Calculated properties

According to PBEsol, Y2Ir2Co (Immm) (pressurized to 15 GPa) has a lattice constant a of 3.984 Å, a lattice constant b of 5.354 Å, a lattice constant c of 8.048 Å, a density of 12.02 g/cm³, a mean distance to the nearest neighbour of 2.559 Å and a shortest distance from Y to its first shell of neighbours of 2.765 Å.